According to ωB97M-V//r²SCAN+rVV10, the reaction H2(g) + Cl* → H* + HCl(g) (exchange with a surface group; the two bonds swap partners) at a surface Si atom on Cl-covered Si(110) (1.25 nm² cell) (remark: not checked against measurements; a higher saddle may lie on the way; includes the strain of a crowded layer) has an activation energy from the adsorbed state of 2.10 eV, an energy of the transition state above the separated reactants of 2.05 eV and an E_a,rev (from adsorbed products) of 1.97 eV.
At the RPBE//r²SCAN+rVV10 level, the reaction O-BCl2* + H2O → O-BCl(OH)* + HCl (co-reactant's ligand exchange; following O-H* + BCl3 → O-BCl2* + HCl; the grafted B is bonded to one O of the surface) on α-cristobalite SiO2(101) with 4.9 single silanols per nm² (1.63 nm² cell) (remark: r2SCAN+rVV10 missed its lab check on barriers) shows an activation energy from the adsorbed state of 0.44 eV, an energy of the transition state above the separated reactants of 0.04 eV, an E_a,rev (from adsorbed products) of 0.70 eV and an effective energy barrier including the desorption step (largest climb from any state to any later state) of 0.44 eV.